Simulation summary

Formula & Case & Method & Remark & Result \\
\hline
rutile TiO2 with 2 Y for Ti and 1 O vacancy in 8 formula units & lowest arrangement found, (101) film clamped to the lattice of MoO2, space group P1, the ideal rutile cell's axes, single domain at 0 K and fixed strain & DFT-LDA & the same calculation in r2SCAN+rVV10 missed its lab check; undoped rutile TiO2 comes out much too soft & mean zero-frequency dielectric permittivity ε(0) 31.8; static dielectric constant perpendicular to the film 36.0; zero-frequency relative permittivity along a 27.8; static dielectric constant along b 28.9; static permittivity ε$_c$ 38.6 \\
the reaction CH3NCH* → CH3NC* + H* on Rh(111) & - & harmonic transition-state theory on rev-vdW-DF2 & this method missed its lab check on barriers & lg(k$_{fwd}$/s⁻¹) at 200 °C 6.7; lg(k$_{fwd}$/s⁻¹) at 300 °C 7.9; lg(k$_{fwd}$/s⁻¹) at 400 °C 8.8; log10 of the reverse rate constant in s⁻¹ at 300 °C, per site at unit coverages 5.2 \\